r2SCAN predicts that C_O–Ga_Zr in monoclinic zirconia (P21/c) (charge +1, on the O site with 3 Zr at 2.05 to 2.16 Å, atom: Zr with 6 O at 2.05 to 2.28 Å and 1 C at 2.40 Å, 2.1 Å from the defect) has a net Bader charge on Zr in the ground state of 2.51 e and a Zr Bader charge variation ΔQ with respect to the perfect lattice of -0.16 e.